First-principles data

- pristine rutile TiO2(110) after adsorption of 1.7 HCl/nm², surface unit cell of 1.15 nm²: r2SCAN+rVV10 (remark: from a provisional projection; sensitive to the slab's thickness) average Cl–Ti ICOHP of added Cl bonded to 1 Ti -4.35 eV, mean Cl-Ti bond order (ICOBI) for added Cl bonded to 1 Ti 0.89